First-principles data

PET-MAD-S 1.6 (machine-learned potential) gives CdIn4As4Se (#160) (remark: without LO-TO splitting) a top optical phonon of 224 cm-1.

r²SCAN predicts that Li2Sc2STe3 (#5) (using the Li2In2STe3 cell parameters) (remark: without LO-TO splitting) has a top optical phonon of 332 cm-1.

GGA-PBEsol predicts that Ga3AlP4 (#25) (remark: without LO-TO splitting) has a top optical phonon of 442 cm-1.

Stillinger-Weber (force field) predicts that Cd2Zn3S2Se3 (R3m) (-2% biaxial strain in the (11-20) plane) (remark: without LO-TO splitting) has a top optical phonon of 438 cm-1.